| Compound | Functional | Energy difference ΔE with respect to the starting configuration [eV] |
|---|---|---|
| Si: silicon with 1 C, 1 P and 1 H added, and 1 Si removed, in charge state +2, structure c71c86 | PBEsol | -1.19 |